First-principles data

Task: estimate the PET-OMAD-S (machine-learned potential) result for Ru2ScSrGe2 [No. 99] (remark: without LO-TO splitting).
Answer: highest Γ-point phonon frequency 265 1/cm

Task: estimate the r²SCAN result for AlB2-type scandium diboride (-1.5% uniaxial strain along [0001]) (remark: without LO-TO splitting).
Answer: highest Γ-point phonon frequency 767 1/cm

Q: What does GGA-PBEsol give for Pb2O3 (lead sesquioxide) [No. 14] (remark: without LO-TO splitting)?
A: The highest Γ-point phonon frequency is 546 1/cm.

Q: What does rigid-ion Morse (force field) give for ZnSnO3 (zinc metastannate) [No. 38] (remark: without LO-TO splitting)?
A: The highest Γ-point phonon frequency is 813 1/cm.

Task: estimate the r²SCAN result for CrB-type YSi [Cmcm] (+3% biaxial strain in the (100) plane, other dimensions held) (remark: without LO-TO splitting).
Answer: highest Γ-point phonon frequency 287 1/cm

Task: estimate the LDA result for Pt2Ta [No. 139] (remark: without LO-TO splitting).
Answer: highest Γ-point phonon frequency 181 1/cm

Q: What does PET-OMAD-S (machine-learned potential) give for Cu2HgSiSeTe3 [Cm] (remark: without LO-TO splitting)?
A: The highest Γ-point phonon frequency is 364 1/cm.

Task: estimate the HSE result for Lu2OSeF2 [R-3m] (on the lattice of La2OSeF2) (remark: without LO-TO splitting).
Answer: highest Γ-point phonon frequency 532 1/cm

Q: What does PET-OMAD-S (machine-learned potential) give for ordered SrZn2In0.5Ga0.5Ge [No. 38] (on the lattice of Sr2Zn4AlGaGe2) (remark: without LO-TO splitting)?
A: The highest Γ-point phonon frequency is 243 1/cm.

Q: What does GGA-PBEsol give for Al2Ga2BP5 [No. 160] (+1.5% biaxial strain in the (10-10) plane, other dimensions held) (remark: without LO-TO splitting)?
A: The highest Γ-point phonon frequency is 684 1/cm.

Task: estimate the r²SCAN result for ZnSiF6 (zinc fluorosilicate) [No. 225] (remark: without LO-TO splitting).
Answer: highest Γ-point phonon frequency 743 1/cm

Q: What does r²SCAN give for ZnSc2Nb3 [No. 123] (remark: without LO-TO splitting)?
A: The highest Γ-point phonon frequency is 216 1/cm.

Q: What does SevenNet-l3i5 (machine-learned potential) give for SnCuLiMgS4 [No. 82] (remark: without LO-TO splitting)?
A: The highest Γ-point phonon frequency is 357 1/cm.

Q: What does HSE give for Cu2CaSiS4 [No. 121] (-0.8% uniaxial strain along [100]) (remark: without LO-TO splitting)?
A: The highest Γ-point phonon frequency is 523 1/cm.

Task: estimate the MEAM (force field) result for NiV5 [No. 65] (remark: without LO-TO splitting).
Answer: highest Γ-point phonon frequency 327 1/cm

Q: What does MACE-MPA-0 (machine-learned potential) give for ZrY2P3 [No. 139] (remark: without LO-TO splitting)?
A: The highest Γ-point phonon frequency is 324 1/cm.

Task: estimate the PET-OMAD-S (machine-learned potential) result for ScAu2Sb [P4/mmm] (remark: without LO-TO splitting).
Answer: highest Γ-point phonon frequency 223 1/cm

Task: estimate the PET-OMat-S (machine-learned potential) result for NiRhTi2 [No. 123] (remark: without LO-TO splitting).
Answer: highest Γ-point phonon frequency 287 1/cm

Task: estimate the LDA result for SrCsH2F [No. 123] (remark: without LO-TO splitting).
Answer: highest Γ-point phonon frequency 1143 1/cm

Task: estimate the GGA-PBEsol result for Zn2IBr3 [P-4m2] (remark: without LO-TO splitting).
Answer: highest Γ-point phonon frequency 152 1/cm

Q: What does GGA-PBEsol give for ordered Cd0.75Mg0.25S0.25Te0.75 [No. 160] (remark: without LO-TO splitting)?
A: The highest Γ-point phonon frequency is 281 1/cm.

Q: What does HSE give for CsSnBr3 (cesium tin bromide) [No. 140] (remark: without LO-TO splitting)?
A: The highest Γ-point phonon frequency is 150 1/cm.

Q: What does r²SCAN give for MoLi3O3F3 [No. 146] (at 3 GPa) (remark: without LO-TO splitting)?
A: The highest Γ-point phonon frequency is 948 1/cm.

Q: What does GGA-PBEsol give for ordered CuIn0.5Ga0.5Se2 [No. 82] (+2% uniaxial strain along [110]) (remark: without LO-TO splitting)?
A: The highest Γ-point phonon frequency is 231 1/cm.